Simulation summary

Calculations on Ge substituting for N (next to 6 Y) in Y3AlN4 (R-3m) (1 in 16) with DFT-PBE yield a calculated energy gap between occupied and unoccupied states of 0.000 eV.
With PBE+D3(BJ), we obtain for LiSbBr4 (R-3m) a calculated energy gap between occupied and unoccupied states of 0.068 eV.
Calculations on a Pb atom occupying an In lattice site in tetragonal AlIn2P2Sb (I-4m2) (1/10 substitution) with DFT-PBE yield a calculated energy gap between occupied and unoccupied states of 0.000 eV.
With WC, we obtain for a neutral Co-on-Si antisite defect in B20 cobalt monosilicide (P213) (supercell of 32 atoms) (remark: doubtful: the moment doesn't fit the electron count, so bands are partly filled on this k-mesh) a calculated energy gap between occupied and unoccupied states of 0.000 eV.
Calculations on trigonal Ga3InAl2Sb6 (P31m) with AM05 yield a calculated energy gap between occupied and unoccupied states of 0.000 eV.
Calculations on a N atom occupying an O lattice site (site 2 of 3) in thortveitite-type cadmium pyroarsenate (C2/m) (1/21 substitution) with HSE06@PBE yield a calculated energy gap between occupied and unoccupied states of 2.079 eV, a total spin magnetic moment of the cell of 1 Bohr magnetons and a maximum atom-resolved spin moment of 0.261 Bohr magnetons.
With HSEsol, we obtain for a neutral Si vacancy (site 6 of 9) in monoclinic SnSi9 (Cm) (supercell of 30 atoms) (remark: doubtful: the moment doesn't fit the electron count, so bands are partly filled on this k-mesh) a calculated energy gap between occupied and unoccupied states of 0.000 eV, a total spin magnetic moment of the cell of 1 Bohr magnetons and a maximum atom-resolved spin moment of 0.114 Bohr magnetons.
Calculations on an As atom occupying a Ge lattice site in monoclinic Si4C2SnGe (Pm) (1/4 substitution) with revPBE yield a calculated energy gap between occupied and unoccupied states of 0.000 eV.
With optB86b-vdW, we obtain for a neutral Zn vacancy (site 2 of 2) in trigonal Zn2Hg3CdTe6 (P3m1) (supercell of 36 atoms) a calculated energy gap between occupied and unoccupied states of 0.000 eV.
With DFT-r2SCAN, we obtain for a Pb atom occupying a Ga lattice site in tetragonal GaInCu2Se4 (I-4) (1/4 substitution) a calculated energy gap between occupied and unoccupied states of 0.000 eV.
Calculations on an Al atom occupying a Mg lattice site (site 3 of 3) in monoclinic Mg5CdTe6 (C2) (1/15 substitution) with DFT-PBE yield a calculated energy gap between occupied and unoccupied states of 0.000 eV.
Calculations on a neutral H interstitial in hexagonal WSi2 (P6222) (27-atom cell) with DFT-PBEsol yield a calculated energy gap between occupied and unoccupied states of 0.000 eV.
Calculations on a neutral Sn vacancy in SnSi3 (Pmn21) (32-atom cell) with PBEsol0 yield a calculated energy gap between occupied and unoccupied states of 0.000 eV.
With DFT-HSE06, we obtain for tetragonal ZnIr2B2 (I4/mmm) a calculated energy gap between occupied and unoccupied states of 0.000 eV.
Calculations on an As atom occupying a S lattice site (3-fold site) in rhombohedral HgPbS2 (R3m) (12.5% As-doped) with DFT (LDA) yield a calculated energy gap between occupied and unoccupied states of 0.000 eV.
With DFT (LDA), we obtain for 4H-germanium (P63/mmc) a calculated energy gap between occupied and unoccupied states of 0.095 eV.
With DFT-PBEsol, we obtain for a neutral S vacancy (next to 3 Bi) in a sheet of BiSnSbS4 (supercell of 28 atoms) a calculated energy gap between occupied and unoccupied states of 0.224 eV.
With PBE+D3, we obtain for a Sn atom occupying a Sb lattice site in a sheet of LiSbSe2 (biaxial strain ε∥ = +1%, Sn doping level 12.5%) a calculated energy gap between occupied and unoccupied states of 0.000 eV.
With DFT-PBE, we obtain for an In atom occupying a Si lattice site in trigonal Ge3Si (P-3m1) (1/8 substitution) a calculated energy gap between occupied and unoccupied states of 0.000 eV.
With DFT (LDA), we obtain for a Se atom occupying an As lattice site (site 1 of 2) in trigonal Ga3As2Sb (P3m1) (1/8 substitution) a calculated energy gap between occupied and unoccupied states of 0.000 eV.
Calculations on a neutral Ga vacancy in tetragonal GaInN2 (P-4m2) (supercell of 32 atoms) with DFT-PBEsol yield a calculated energy gap between occupied and unoccupied states of 0.024 eV.
With DFT-HSE06, we obtain for an Al atom occupying a Sn lattice site (9-fold site) in ferroelectric SnPS3 (25% Al-doped) a calculated energy gap between occupied and unoccupied states of 1.320 eV, a total spin magnetic moment of the cell of 1 Bohr magnetons and a maximum atom-resolved spin moment of 0.278 Bohr magnetons.
With DFT (LDA), we obtain for a P atom occupying a Ge lattice site (site 3 of 3) in trigonal Ge3Si5 (P3m1) (1/12 substitution) a calculated energy gap between occupied and unoccupied states of 0.000 eV.
Calculations on triclinic Ga2In2AsSb3 (P1) with DFT-r2SCAN yield a calculated energy gap between occupied and unoccupied states of 0.030 eV.